Computed values

Li2TcI6 [R-3]
functional: r2SCAN+rVV10
layer exfoliation energy: 13.6 meV Å⁻²

rhombohedral Pb3Bi2Te6 [R-3m]
functional: r2SCAN+rVV10
layer exfoliation energy: 18.5 meV Å⁻²
monolayer ionization potential: 5.38 eV
net magnetic moment per unit area of a freestanding monolayer: 0 μB per nm²
computed monolayer Eg,dir − Eg: 0.00 eV
computed band gap shift of the free-standing single layer relative to the bulk: 0.22 eV

hexagonal Ge2Sb2Te5
functional: r2SCAN+D4
layer exfoliation energy: 15.9 meV Å⁻²

rhombohedral Tm2SiI2 [R-3m]
functional: optB86b-vdW
remark: 4f levels left out
layer exfoliation energy: 17.4 meV Å⁻²
monolayer ionization potential: 4.58 eV
computed band gap shift of the free-standing single layer relative to the bulk: 0.00 eV
work function difference ΔΦ between the two faces of a free-standing layer: 0.00 eV